First-principles data

Compound; Space group; Method; Result
MgHg2; #139; r2SCAN; "1D u_rms(Mg) at 298 K 0.174 Å; 1D u_rms(Hg) at 298 K 0.159 Å"
Cs3NaPb4; Cmcm; r2SCAN; "1D u_rms(Cs) at 298 K 0.211 Å; 1D u_rms(Na) at 298 K 0.205 Å; 1D u_rms(Pb) at 298 K 0.186 Å"